DFT results

compound  system  theory  remark  share of the conduction band minimum on layer 2 from the bottom [%]  share of the conduction band minimum on layer 3 from the bottom [%]
stack of α-In2Se3 (fourfold side down), α-In2Se3 (fourfold side up) and α-In2Se3 (fourfold side down) (bottom to top) in AbBcA CaBbC AbBcA stacking  stacking order: bottom → top, anions: uppercase  r²SCAN+rVV10  not checked against measurements  46  42
a 3-layer stack of H-MoTe2 in AbA BcB CbC stacking  sites lettered from the bottom, anions in capitals  rev-vdW-DF2 with spin-orbit coupling  not checked against measurements  44  25
3-layer stack of BN in Ab Bc Cb stacking  stacking order: bottom → top, anions: uppercase  r²SCAN+rVV10  not checked against measurements  52  32
a stack of MoSe2, MoSe2 and WSe2 (bottom to top) in AbA BcB CbC stacking  sites lettered from the bottom, anions in capitals, strained to a common lattice  rev-vdW-DF2 with spin-orbit coupling  not checked against measurements  47  9
a stack of MoS2, WS2 and WS2 (bottom to top) in AbA BaB AcA stacking  sites lettered from the bottom, anions in capitals, strained to a common lattice  rev-vdW-DF2 with spin-orbit coupling  not checked against measurements  0.00  0.00
stack of α-In2Se3-type Ga2Se3 (fourfold side up), α-In2Se3-type Ga2Se3 (fourfold side down) and α-In2Se3-type Ga2Se3 (fourfold side down) (bottom to top) in AcBbA BaAcB AbBcA stacking  stacking order: bottom → top, anions: uppercase  rev-vdW-DF2 with spin-orbit coupling  not checked against measurements; rough, as the gap is nearly or fully closed  50  8
3-layer stack of InSe in AbbA CaaC AccA stacking  stacking order: bottom → top, anions: uppercase  rev-vdW-DF2 with spin-orbit coupling  not checked against measurements  35  31
3-layer stack of GaSe in AbbA BccB CbbC stacking  stacking order: bottom → top, anions: uppercase  r²SCAN+rVV10  not checked against measurements  41  28
3-layer stack of MoSi2N4 in AbBcBbA CaAbAaC AcCbCcA stacking  stacking order: bottom → top, anions: uppercase  r²SCAN+rVV10  not checked against measurements  0.00  0.00
AbbA-BccB-CaaC-stacked 3-layer GaS  stacking order: bottom → top, anions: uppercase  rev-vdW-DF2 with spin-orbit coupling  not checked against measurements  41  28
a 3-layer stack of MoS2 in AbA BaB AbA stacking  sites lettered from the bottom, anions in capitals  rev-vdW-DF2 with spin-orbit coupling  not checked against measurements  55  23
stack of α-In2Se3-type In2S3 (fourfold side up), α-In2Se3-type In2S3 (fourfold side down) and α-In2Se3-type In2S3 (fourfold side up) (bottom to top) in AcBbA BcCaB CbAaC stacking  stacking order: bottom → top, anions: uppercase  rev-vdW-DF2 with spin-orbit coupling  not checked against measurements  46  17
3-layer MoSe2 slab with the stacking sequence AbA-CaC-AbA  stacking order: bottom → top, anions: uppercase  HSE06 on r²SCAN+rVV10 geometries  not checked against measurements  55  23
few-layer WSe2 (N = 3) with an AbA-BcB-CaC stacking pattern  stacking order: bottom → top, anions: uppercase  HSE06 on r²SCAN+rVV10 geometries  not checked against measurements  46  17
few-layer WS2 (N = 3) with an AbA-BcB-CaC stacking pattern  stacking order: bottom → top, anions: uppercase  rev-vdW-DF2 with spin-orbit coupling  not checked against measurements  43  14